Computed values

* non-crystalline Ga$_{2}$O$_{3}$, O atom (bonded to 3 Ga at 1.83 to 2.09 Å), defect-free quenched configuration #8: r2SCAN with semicore states (remark: such values missed their lab check; a learned potential made the glass) quadrupole coupling C_Q of ¹⁷O 5.97 MHz
* amorphous 1:4:1 indium-gallium-zinc oxide, O atom (bonded to 1 In and 3 Ga; 3.34 Å from the defect) at an O vacancy holding one H (charge -1; as H on metal; the missing O was bonded to 1 In and 2 Ga; nearest metals In at 1.8 Å, Ga at 1.8 Å, Ga at 2.4 Å, Ga at 3.2 Å and Ga at 3.3 Å): HSE06 on r2SCAN geometries (remark: such values missed their lab check; a learned potential made the glass; metals trap two of the electrons, and in HSE06 such forms are almost never as stable as charge +1) quadrupole coupling C_Q of ¹⁷O 3.11 MHz
* amorphous In-Ga oxide (In:Ga = 1:5), O atom (bonded to 1 In and 2 Ga at 1.80 to 2.16 Å), defect-free, quenched sample 5: r2SCAN with semicore states (remark: such values missed their lab check; a learned potential made the glass) quadrupole coupling C_Q of ¹⁷O 5.03 MHz
* amorphous 4:2:3 indium-gallium-zinc oxide, O atom (bonded to 1 In and 2 Ga; 3.02 Å from the defect) at an O vacancy (charge +2; the missing O was bonded to 1 In, 1 Ga and 1 Zn; nearest metals In at 2.3 Å, Zn at 2.7 Å, Zn at 2.7 Å, Ga at 3.2 Å and Ga at 3.4 Å): LAK on r2SCAN geometries (remark: such values missed their lab check; a learned potential made the glass; includes a lasting rearrangement of the glass) quadrupole coupling C_Q of ¹⁷O 4.28 MHz